With r²SCAN+rVV10, we obtain for K2UO4(001) with a cubic NbN(100) overlayer a shortest interfacial contact distance of 2.14 Å and an interface dipole potential step ΔV of 1.21 eV.
Calculations on La4O4Se3(010) with a Cu(111) overlayer with r²SCAN+rVV10 yield a shortest interfacial contact distance of 2.11 Å and an interface dipole potential step ΔV of 2.38 eV.
With r²SCAN+rVV10, we obtain for BP(100) with a BeO(11-20) overlayer, fit 2 a shortest interfacial contact distance of 1.45 Å and an interface dipole potential step ΔV of -1.27 eV.
Calculations on Nb3S4(10-10) with a Ca(110) overlayer with r²SCAN+rVV10 yield a shortest interfacial contact distance of 2.59 Å.
With r²SCAN+rVV10, we obtain for SiO2(101) [P4_12_12] with a FeP2(010) overlayer a shortest interfacial contact distance of 1.64 Å.
With r²SCAN+rVV10, we obtain for PrOBr(001) with a Pt(100) overlayer, fit 2 a shortest interfacial contact distance of 2.56 Å and an interface dipole potential step ΔV of 1.17 eV.
Calculations on BaGeO3(001) with a MnPt(101) overlayer with r²SCAN+rVV10 yield a shortest interfacial contact distance of 2.19 Å and an interface dipole potential step ΔV of 3.59 eV.
Calculations on P63/mmc Mg(0001) on Imm2 SrSi6N8(010) with r²SCAN+rVV10 yield a shortest interfacial contact distance of 2.06 Å and an interface dipole potential step ΔV of -0.569 eV.